Calculated properties

Within DFT-r2SCAN, Sn₂CdNa₆ (C2/m, No. 12) is found to have an average nearest-neighbor distance at the 2-coordinate Cd site of 2.741 Å.
HfCd₃Se₂Br₆ (P2₁/c, No. 14) was studied in DFT-PBEsol, where its average nearest-neighbor distance at the 2-coordinate Cd site equals 2.562 Å.